| formula | space group | system | method | shortest H–Se separation, defect charge +1 [Å] | shortest H–Se separation, defect charge -1 [Å] |
|---|---|---|---|---|---|
| monoclinic As₂Se₃ (diarsenic triselenide) | C2/m | point defect Hᵢ | r²SCAN+rVV10 | 1.49 | 1.48 |